DFT results

Task: estimate the EAM (force field) result for W3Ta3Al2 (space group #25).
Answer: G_VRH 82.67 GPa, polycrystalline Young's modulus (Hill) 219.6 GPa, maximum phonon frequency at Γ (simulation cell) 275.6 1/cm, Voigt-Reuss-Hill Poisson ratio ν_VRH 0.328, isotropic aggregate V_P 4.880 km s⁻¹ and shear sound speed (polycrystalline) 2.469 km s⁻¹

Q: What does hybrid DFT (HSE06) give for the (110) FeB-type zirconium monogermanide surface (3.4 Å film)?
A: The vacuum work function is 3.76 eV.